DFT results

crystal; space group; system; method; remark; result
H-terminated GaN(0001); -; reaction GaH(g) + H* → GaH2* (insertion in a surface bond) at a surface Ga atom, θ(H) = 3/4, in-plane cell area 1.05 nm²; rev-vdW-DF2//r2SCAN+rVV10; not checked against measurements; "ΔE_ads before reaction (negative if bound) -2.40 eV; reaction energy with the separated reactants as the zero of energy, to the product -2.09 eV"
SiOCH, modeled as methylated amorphous SiO2 with 2.8 Si-CH3 and 1.4 OH per nm²; -; "reaction [C5H9O2]* + Ru(EtCp)2 → EtCp* + [C5H9O2]Ru(EtCp) (Ru(EtCp)2 = bis(ethylcyclopentadienyl)ruthenium) at a full inhibitor layer of pivalic acid (bound by tBuCOOH + OH* → C5H9O2* + H2O; 0.7 per nm²), cell footprint 1.45 nm²"; rev-vdW-DF2//r2SCAN+rVV10; "not checked against measurements; a higher saddle may lie on the way; from a constrained structure, not a true saddle; one patch of a glass that a learned potential made; the slab may have a lower form"; "ΔE‡ relative to the separated reactants 3.54 eV; surface reaction barrier starting from the adsorbed state 4.22 eV"
polar orthorhombic (Pca21) Hf0.5Zr0.5O2 with Ga on 6.25% of the cation sites and compensating vacancies on 1.56% of the O sites; -; (001) film at -3% biaxial strain, one quasi-random Hf15Zr15Ga2O63 cell, uniform polarization reversal with the polar and spacer layers swapping roles; HSE06 on r2SCAN+rVV10 geometries; not checked against measurements; energy barrier for polarization reversal 52.0 meV per formula unit
bare C54-TiSi2(001); -; "surface Si atom (bonded to Si and 4 Ti, and to P of the adsorbate; 0.1 Å above the adsorbate-free surface's top heavy atom) beside reacted PH3 (split into PH2 (on Si and Ti) and H (on Si and Ti)), coverage 0.64 per nm²"; r2SCAN on r2SCAN+rVV10 geometries; "the thin slab distorts; the surface is metastable, as it has a lower form; other products may be lower"; "initial-state Bader charge of Si (no core hole) -0.06 e; Bader charge on Si in the core-hole state, including the charge of the hole -0.77 e"
gas-phase dissociative electron attachment e⁻ + SiMe(OMe) → Si(OMe)⁻ + CH3; -; -; PBE0-D3(BJ)//ωB97X-D3(BJ); not checked against measurements; thermodynamic threshold energy at 0 K 2.50 eV
gas-phase dissociation SnMeBr3 → SnBr3 + CH3; -; -; r2SCAN-D4//ωB97X-D3(BJ); not checked against measurements; bond dissociation energy at 0 K 2.47 eV
wurtzite AlN with Ca on 16.7% of the cation sites and Zr on 16.7% of the cation sites; -; (0001) film at -2% biaxial strain, one quasi-random Al32Ca8Zr8N48 cell; r2SCAN+rVV10; -; "ECN(Al) 3.9; average bond length lav of Al 1.898 angstrom; ECN(Ca) 4.0; average bond length lav of Ca 2.263 angstrom; ECN(Zr) 3.9; average bond length lav of Zr 2.056 angstrom"
amorphous indium gallium zinc oxide with an atomic ratio of In:Ga:Zn = 1:3:6; -; "O atom (bonded to 1 In, 1 Ga and 2 Zn; 2.85 Å from the defect) at an O vacancy holding one H (charge -1; as H on metal; the missing O was bonded to 1 In, 2 Ga and 1 Zn; nearest metals Ga at 1.7 Å, Ga at 1.7 Å, Zn at 1.9 Å, In at 2.6 Å and Ga at 3.2 Å)"; HSE06 on r2SCAN geometries; "such values missed their lab check; a learned potential made the glass; metals trap two of the electrons, and in HSE06 such forms are almost never as stable as charge +1"; ¹⁷O NMR quadrupolar coupling parameter C_Q 3.50 MHz
Cl-terminated Ge(110); -; "reaction P(SiH3)3(g) + Cl* → P(SiH3)2* + SiH3Cl(g) (exchange with a surface group; the two bonds swap partners) at a surface Ge atom, cell cross-section 1.36 nm² parallel to the surface"; RPBE//r2SCAN+rVV10; "not checked against measurements; includes the strain of a crowded layer"; "ΔE_ads before reaction (negative if bound) 0.18 eV; reaction energy from separated reactants to separated products 0.51 eV; E(adsorbed products) − E(separated reactants), before desorption 3.58 eV"
gas-phase ion-pair formation e⁻ + GeCl4(py) → GeCl3(py)⁺ + Cl⁻ + e⁻; -; py: pyridine; r2SCAN-D4//ωB97X-D3(BJ); not checked against measurements; thermodynamic threshold energy at 0 K 5.57 eV
amorphous InZnO_x (In/Zn = 1/5); -; "Zn atom (bonded to 4 O; 4.00 Å from the defect) at an O vacancy holding two H (charge +2; as one H on metal and a hydroxyl; the missing O was bonded to 1 In and 3 Zn; nearest metals Zn at 1.9 Å, Zn at 2.2 Å, In at 2.3 Å, Zn at 2.8 Å and Zn at 3.1 Å)"; HSE06 on r2SCAN geometries; "such values missed their lab check; a learned potential made the glass"; QCC C_Q for Zn-67 12.8 MHz
a-InGaZnO4 (cooling rate 270 K/ps); -; "H atom (neighbours Ga at 1.80 Å (which has 4 O), Zn at 1.80 Å (4 O), Zn at 1.97 Å (4 O); nearest O at 2.39 and 2.40 Å) at interstitial H (charge -1; as H on metal; nearest metals Ga at 1.8 Å, Zn at 1.8 Å, Zn at 2.0 Å, Ga at 2.7 Å and In at 3.5 Å)"; HSE06 on r2SCAN geometries; "such values missed their lab check, which had only other elements; a learned potential made the glass; usually not the lowest form at this charge"; "²H quadrupole coupling constant C_Q 0.048 MHz; asymmetry parameter η of the electric field gradient tensor 0.59"
cubic Y2O3; Ia-3; Hf on Y's site, on the 24d site with 6 O neighbours at a mean 2.28 Å; DD-RSH-CAM; this charge state isn't settled; "minimum Hf–O interatomic distance in charge state +1 2.10 angstrom; off-center distance of the Hf dopant, charge state +1 0.03 angstrom; minimum Hf–O interatomic distance in charge state -1 2.08 angstrom; off-center distance of the Hf dopant, charge state -1 0.43 angstrom"
gaseous InH(NEtMe); -; name: (ethylmethylamido)hydridoindium; binary-encounter-Bethe (BEB) theory on Hartree-Fock orbitals with an ωB97M-V threshold; not checked against measurements; "total electron ionization (EI) cross-section maximum 15.0 Å²; energy of the electron-impact ionisation cross-section maximum 74 eV"
Cu_4 on clean AlN(10-10); -; most stable configuration found, no reaction with the surface; rev-vdW-DF2; "the same calculation in r2SCAN+rVV10 missed its lab check; the flat form isn't level"; "Eb/n relative to isolated adatoms (positive = attractive) 0.63 eV; ΔE for detaching one adatom to infinite separation on the surface 0.75 eV; excess energy per atom relative to the bulk metal 0.83 eV; Eb/n relative to isolated gas-phase atoms (positive = bound) 2.77 eV; E_frag (2 + 2 atoms, fragments adsorbed) 0.54 eV"
reaction AlH3(N(CH3)3)* → AlH2(N(CH3)3)* + H* on Al-terminated θ-CuAl2(001) precovered with 8.2 Cl per nm²; -; 1.46 nm² of surface per periodic cell; harmonic transition-state theory on optB88-vdW//rev-vdW-DF2; "the same calculation in rev-vdW-DF2 missed its lab check on clean surfaces' barriers; the surface itself rearranges; the saddle has no imaginary mode on a rigid slab; the layer rearranges into a higher form than its reference, and a lower one may exist; may be too fast, as any rise to the separated fragments isn't counted"; "log10 of the forward rate constant in s⁻¹ at 200 °C 7.3; log10 of the forward rate constant in s⁻¹ at 300 °C 8.3; log10 of the forward rate constant in s⁻¹ at 400 °C 9.1"
cleavage of the Al–O bond by aqueous HF2⁻ in the AlF2(H2O)-OAl(OH)2(H2O) cluster model of Al2O3; -; 3 extra explicit H2O, [etchant] = 1 M, incoming ligand coordinates to the metal first; ωB97M-V/SMD//B3LYP-D4; "this method missed its lab check; includes the metal's uptake of water; the metal may hold too few waters; forms with a further bridge, which can be much lower, were left out"; "electronic complexation energy (reactant complex minus separated reactants) -93.1 kJ mol⁻¹; ΔE‡_el (separated reactants → TS1, Al-F bond formation) -77.7 kJ mol⁻¹; electronic energy change from the separated reactants to the first intermediate (metal bearing a new group other than water, bond still intact) -139.5 kJ mol⁻¹; electronic energy of the second transition state relative to the separated reactants (Al-F forms and H transfer) -108.6 kJ/mol; electronic energy of the second intermediate (bond intact, new non-water ligand on the metal) relative to separated reactants -151.5 kJ mol⁻¹; ΔE(TS3, Al–O cleavage) relative to isolated reactants -127.4 kJ mol⁻¹"
perovskite compound CaHfO3; -; P-1 film in (110) orientation, strained 0% along both in-plane directions, a ≤ b in the pseudocubic basis; r2SCAN+rVV10; not checked against measurements; "unit-cell dimension a 3.971 angstrom; cell parameter along the b axis 3.981 angstrom; c-axis lattice constant 3.976 angstrom; unit-cell volume per formula unit (V/Z) 62.86 Å³; mean angle subtended at a shared anion by adjacent octahedral cations 146.2 degrees; maximum absolute deviation of the lattice angles α, β, γ from 90° 0.9 degrees"
antipolar orthorhombic (Pbca) HfO2 doped with 6.25 cat.% Ti; -; coherent with the (111) plane of the polar phase at +1% biaxial strain, in its own most stable orientation, one SQS supercell (Hf30Ti2O64); PBEsol; not checked against measurements; "short lattice constant of the pseudocubic cell 5.002 angstrom; intermediate pseudo-cubic cell parameter 5.051 angstrom; max(apc, bpc, cpc) 5.231 angstrom"
gas-phase reaction TaO(OiPr)3 → Ta(O)H(OiPr)2 + Me2CO; -; -; ωB97M-V//PBE0-D3(BJ); not checked against measurements; "enthalpy of reaction at 298 K 198.5 kJ mol⁻¹; Gibbs free energy of reaction at 298 K and 1 bar 139 kJ mol⁻¹; Gibbs free energy of reaction at 500 K and 1 bar 97 kJ mol⁻¹; Gibbs free energy of reaction at 700 K and 1 bar 55 kJ mol⁻¹"
surface decomposition of W(OH)F4* to WOF4* + H* on the Si termination of tetragonal-phase WSi2(112); -; -; optB88-vdW//rev-vdW-DF2; this method puts whole depositions too far uphill; ΔE of reaction with adsorbates at infinite separation 0.12 eV
a Ge dangling bond (backed by two Si and one Ge) near the interface of SiO2 on relaxed Si0.25Ge0.75(001); -; 0.9 Å into the Si0.25Ge0.75 from interface 1, total charge +1, reaction: Ge-H + H on an anion → bare Ge + H2; r2SCAN; "one path at one site in one model; the reactants have a lower arrangement; the same calculation in HSE06 missed its lab check"; "forward activation energy 0.24 eV; reaction energy ΔEr (EFS − EIS) -0.28 eV"
monoclinic HfO2; -; F_O–F_i complex, charge -1, spin 1/2, on the O site with 3 Hf at a mean 2.08 Å, about C1 symmetry, nucleus: F with 3 Hf at 2.19 to 2.65 Å, 1 F at 2.23 Å and 3 O at 2.35 to 2.47 Å, part of the defect, 2.65 Å from the atom with the most spin; HSE06; in a test radical the isotropic part was over 25% off the all-electron value; "¹⁹F principal hyperfine coupling constant (smallest in magnitude) 23.5 MHz; middle-magnitude ¹⁹F HFC tensor principal component 24.5 MHz; principal value of A(¹⁹F) with the largest magnitude 32.1 MHz; core contribution to the ¹⁹F Fermi-contact hyperfine coupling -0.51 MHz"
the gas-phase reaction Rh(allyl)(C2H4)2 + H2 → RhH(C2H4)2 + propene; -; -; ωB97M(2)//PBE0-D3(BJ); not checked against measurements; enthalpy of reaction at 298 K 91.6 kJ mol⁻¹